Calculated properties

We ran DFT (r2SCAN) on PtY3 (Cmcm, #63) and found that its energy of formation is -0.7 eV per atom.

We ran DFT (r2SCAN) on InLa4Pt2 (Pbam, #55) and found that its energy of formation is -0.9 eV per atom.

When Cr3FeNi12 (P4/mmm) is calculated with DFT (r2SCAN), the energy of formation is 0.0 eV per atom.

We ran DFT (r2SCAN) on Bi2GaMg4 (P1, #1) and found that its energy of formation is -0.1 eV per atom.

When GaNTa2 (P63/mmc, #194) is calculated with DFT (r2SCAN), the energy of formation is -0.7 eV per atom.

When Ba5Ga2Zn (I4/mcm, #140) is calculated with DFT (r2SCAN), the energy of formation is -0.3 eV per atom.

When Ba6O8Pu (Fm-3m, #225) is calculated with DFT (r2SCAN), the energy of formation is -2.9 eV per atom.

We ran DFT (r2SCAN) on AgAl4Zn (C2/m, #12) and found that its energy of formation is 0.0 eV per atom.

When ScCmO4 (P4/mmm) is calculated with DFT (r2SCAN), the energy of formation is -3.0 eV per atom.

We ran DFT (r2SCAN) on Au2Ca2In3 (C2/m, #12) and found that its energy of formation is -0.6 eV per atom.

We ran r2SCAN+rVV10 on Ba2PdSb2 (C2/m, #12) and found that its energy of formation is -1.1 eV per atom.

When CaF12V2 (P-1, #2) is calculated with r2SCAN+rVV10, the energy of formation is -3.2 eV per atom.

When AsRbS4Si (P21/m, #11) is calculated with r2SCAN+rVV10, the energy of formation is -0.8 eV per atom.

When LaRhAl2 (Cmcm) is calculated with DFT (r2SCAN), the energy of formation is -0.8 eV per atom.

We ran DFT (r2SCAN) on Au14CrSb (Amm2, #38) and found that its energy of formation is 0.0 eV per atom.

When Ir2La3 (R-3c, #167) is calculated with DFT (r2SCAN), the energy of formation is -0.7 eV per atom.

We ran r2SCAN+rVV10 on Rb2SrSn2Te4 (C2/m) and found that its energy of formation is -1.0 eV per atom.

When PdSc8Zn2 (C2/m, #12) is calculated with DFT (r2SCAN), the energy of formation is -0.3 eV per atom.

When Ba3YZn4 (P4/mmm, #123) is calculated with DFT (r2SCAN), the energy of formation is -0.2 eV per atom.

We ran DFT (r2SCAN) on AlBCaNi3 (P6/mmm, #191) and found that its energy of formation is -0.5 eV per atom.

When Ag3Cl2F6Si (C2/m, #12) is calculated with DFT (r2SCAN), the energy of formation is -2.0 eV per atom.

When BNiO5Rh (P-1, #2) is calculated with r2SCAN+U, the energy of formation is -1.4 eV per atom.

We ran DFT (r2SCAN) on Al2NiPt2ZnZr3 (Amm2, #38) and found that its energy of formation is -0.9 eV per atom.

We ran r2SCAN+rVV10 on Br5Eu2Rb (I4/mcm, #140) and found that its energy of formation is -2.3 eV per atom.

We ran r2SCAN+U on Ba3CdPu2O9 (P321) and found that its energy of formation is -2.9 eV per atom.

We ran DFT (r2SCAN) on CdF6InSi (C2, #5) and found that its energy of formation is -2.7 eV per atom.

When Na2S6Si2Zn (Cc, #9) is calculated with DFT (r2SCAN), the energy of formation is -1.0 eV per atom.

We ran r2SCAN+rVV10 on Br4GaK2Na (P2/m, #10) and found that its energy of formation is -1.5 eV per atom.

When CuGd3GeS7 (P63, #173) is calculated with DFT (r2SCAN), the energy of formation is -1.7 eV per atom.

When Ba5As2OS (Cmc21) is calculated with r2SCAN+rVV10, the energy of formation is -1.9 eV per atom.

When AlMg3Zn8 (R3m, #160) is calculated with DFT (r2SCAN), the energy of formation is -0.1 eV per atom.

We ran DFT (r2SCAN) on AuGa2PtSr (P4/nmm, #129) and found that its energy of formation is -0.8 eV per atom.